Computed values

## Hf(HN(CH3)2)(NH) on the Hf/N-terminated HfN(100) surface
rev-vdW-DF2 results
remark: the program warned about an electronic state
minimum adsorbate–surface Hf–N distance: 2.13 Å
shortest bond from adsorbate Hf to surface Hf: 3.08 Å
minimum adsorbate–surface N–Hf distance: 2.13 Å
maximum Hf-N bond length within the adsorbate: 2.35 Å
C–N bond length in the adsorbate: 1.48 Å

## HfF4 adsorbed on the clean TiN(100) surface, molecularly adsorbed at 0.86 per nm²
rev-vdW-DF2 results
shortest Hf-N bond length between adsorbate and surface: 1.98 Å